| Crystal | Space group | Theory | Bi2Se2Te–Bi2S2Te mixing energy (R-3m endmembers as reference) [meV per atom] |
|---|---|---|---|
| Bi6Se4S2Te3 | Cm | rev-vdW-DF2 | 0.707 |